DFT results

PBEsol run on Pb₅Li₁₈Si₃ [P3m1] finished: density of states within about 0.4 eV of the Fermi level = 0.231 states/eV per atom
PBEsol run on ordered Ta₀.₈₇₅Nb₀.₁₂₅C [C2/m] finished: density of states within about 0.4 eV of the Fermi level = 0.318 states/eV per atom